Compound	Symmetry	System	Method	Remark	Surface energy [J/m2]
ordered Ta0.5Nb0.5N	P-6m2	(11-20) facet, d_slab = 8.9 Å	MACE-MPA-0 (machine-learned potential)	-	2.00
ordered GaP0.8As0.2	Cm	(010) facet, d_slab = 7.9 Å	WC	doubtful: it includes the strain energy of another functional's geometry	0.80